At the GW (G0W0 from PBE) level, KInAu2I4 [I222] (remark: doubtful: the step to a band edge, which was taken from another method's bands, may not hold here) shows a calculated bandgap of 3.45 eV.